Calculated properties

At the r²SCAN+rVV10 with HSE06 band edges level, a Li atom occupying a Be lattice site (Li_Be) in α-BeCl2 (at the chemical potential limit most favorable to the defect) (remark: further charges may be stable) shows a formation energy with Fermi level in mid gap of 0.18 eV. According to r²SCAN+U, a neutral F vacancy in Cs4KLiFe2F12 in R-3m (site 18h at 0.14 0.86 0.46, F-rich) has a formation energy of 4.38 eV. At the r²SCAN with HSE06 band edges level, interstitial H in CuAuGa2O4 in P-6m2 shows a transition level above valence band (+1/0) of 0.77 eV and a transition level below conduction band (+1/0) of 0.73 eV. At the r²SCAN with HSE06 band edges level, a S atom occupying a P lattice site (S_P) in LaSi2P6 in Cmc21, No. 36 (Wyckoff position 8b at (0.21, 0.12, 0.04), most favourable chemical potential limit for the defect) shows a formation energy with Fermi level in mid gap of 1.05 eV. According to DFT-r2SCAN, a pair of Ba_Cu and Cu_Ba antisite defects in orthorhombic Cu2BaSe2 (charge: 0) (remark: ends as another defect, in which an exchanged atom lies far from the site that it was given) has an energy to exchange two nearby atoms of 3.46 eV. At the DFT-HSE06 level, As on Si's site next to P on C's site in 4H-SiC in P63mc (remark: As_Si–P_C(+2) can rearrange into a lower defect; shallow levels aren't counted) shows a highest stable charge of 2 e. At the r²SCAN+rVV10 level, In2CuAsSe2 (101) in I-4m2, No. 119 (terminated by As over In and, on the other side, terminated by Cu over Se) shows a mean surface energy of 0.66 J/m² and a mean tensile surface stress averaged over directions of 0.3 N/m. At the r²SCAN with HSE06 band edges level, Cl on O's site in ZnAl2O4 spinel in Fd-3m (remark: further charges may be stable) shows a unpaired electrons (charge +1) of 0.00 and a unpaired electrons (charge 0) of 1.